| crystal | space group | system | theory | remark | result |
|---|---|---|---|---|---|
| 3C-SiC | F-43m | B on C's site, in its lowest form at each charge | DFT (r2SCAN) | not checked against measurements | Ω_rel at q = 0 4.9 Å³; slope of the defect formation energy versus biaxial strain in the (001) plane (tensile positive) for charge state 0 -94 meV/%; strain sensitivity of the defect formation energy under [110] uniaxial tensile stress, signed minimum over orientations (q = 0) -74 meV/%; rate of change of the formation energy with uniaxial-stress tensile strain along [110], q = 0, highest value over orientations -25 meV/% |
| monoclinic hafnium dioxide | #14 | interstitial S (S_i), at the global minimum of its migration energy profile | DFT (r2SCAN) | a rival form or path lies close; not checked against measurements | relaxation volume at charge +2, Fermi level at the top of the valence band 9.8 Å³; Ω_rel for q = +2 with EF at the conduction-band minimum 11.6 Å³ |